monoclinic C6H4BCl3N2Te (C2/m), on the lattice of C6H4BCl3N2Se; PBEsol+D3(BJ); calculated minimum direct band gap: 1.373 eV
cubic ReFeCoGe (rhenium iron cobalt germanide) (F-43m); HISS; mean atomic volume: 12 A^3/atom
cubic Ru-Co-Cu compound Ru6CoCu (Pm-3); PBEsol (remark: doubtful); net magnetization: 0.2 μB per atom
tetragonal SrCu2O2 (strontium copper oxide) (I41/amd); MACE-MPA-0 (machine-learned potential); mean atomic volume: 15 A^3/atom